Within PBEsol, Ta2Al3Si in Fmmm is found to have a lowest optical-branch frequency at the BZ center (negative for an imaginary mode) of 69.20 1/cm.
Within PET-OMat-S (machine-learned potential), InPSnS in R3m is found to have a lowest optical-branch frequency at the BZ center (negative for an imaginary mode) of 59.03 1/cm.
LaBiSc2O6 in R3 (on the lattice of LaBiAl2O6) was studied in CAM-B3LYP+SOC, where its lowest optical-branch frequency at the BZ center (negative for an imaginary mode) equals 73.20 1/cm.
Within PET-OMAD-S (machine-learned potential), ZrTa in P4/nmm is found to have a lowest optical-branch frequency at the BZ center (negative for an imaginary mode) of 97.40 1/cm.